Simulation summary

Sc3InB4 (Pmmm) / DFT-PBEsol / theoretical bandgap energy: 0.00 eV
Sr2CoRuFe2Si4 (C222) / DFT-r2SCAN / theoretical bandgap energy: 0.00 eV
YZnPO (R-3m), strained +4.5% in shear between [1-100] and [11-20] / DFT-HSE06 / theoretical bandgap energy: 1.71 eV
MnCu2SnTe3Se (Cm), in the MgCu2SnTe3Se lattice / HSEsol (remark: doubtful) / theoretical bandgap energy: 0.60 eV
FeNi2CuN (P4/mmm) / DFT-r2SCAN / theoretical bandgap energy: 0.00 eV
Ba3SnS4 (Pmm2), external pressure of 6 GPa / DFT-HSE06 / theoretical bandgap energy: 1.45 eV
Sc2PAs (R-3m) / r²SCAN-L / theoretical bandgap energy: 0.00 eV
cotunnite hafnium dioxide (Pnma) / HISS / theoretical bandgap energy: 5.85 eV [experiment: HfO2 (phase not stated): band gap = 6.0 eV]
InB4NAs4 (R3m), biaxially strained by -1.2% in the (10-10) plane / PBE0 / theoretical bandgap energy: 1.73 eV
YAuSe2 (R-3m) / DFT-r2SCAN / theoretical bandgap energy: 1.76 eV
In2AlGaSe6 (P1) / DFT (LDA) / theoretical bandgap energy: 0.86 eV
Rh3Pt3Au2Zn4 (I4/mmm) / DFT-PBEsol / theoretical bandgap energy: 0.00 eV
Au2In2CuSb (R3m) / HSE03 / theoretical bandgap energy: 0.00 eV
strontium fluorotitanate (R-3m) / DFT-HSE06 / theoretical bandgap energy: 6.69 eV
Li4SrSb2 (R-3m), strained +3% in shear between [1-100] and [0001] / DFT-HSE06 / theoretical bandgap energy: 1.07 eV
KRbMgZn2Se4 (Cm) / DFT-PBEsol / theoretical bandgap energy: 1.91 eV
RhCu2In (P4/mmm) / DFT-r2SCAN / theoretical bandgap energy: 0.00 eV
cobalt monoboride (P63/mmc), in the IrB lattice / DFT-HSE06 / theoretical bandgap energy: 0.00 eV [experiment: unstrained CoB (Pnma): band gap = 0 eV (a metal, no gap)]
ordered Ge0.125Si0.875 (Pmm2), +1% axial strain in the [001] direction / M06-2X / theoretical bandgap energy: 2.96 eV
RbSnSe2F (P21/m) / GW (G0W0 from r²SCAN) / theoretical bandgap energy: 2.30 eV
Sr3NF3 (Pm-3m) / DFT-HSE06 / theoretical bandgap energy: 2.14 eV
TaNbCuAl3 (R3m), -1% axial strain in the [1-100] direction / mBJ / theoretical bandgap energy: 0.00 eV
RbSnP (R3m) / HSE12 / theoretical bandgap energy: 1.66 eV
Cd3HgSTe3 (Pm) / DD-r²SCANH+SOC / theoretical bandgap energy: 0.91 eV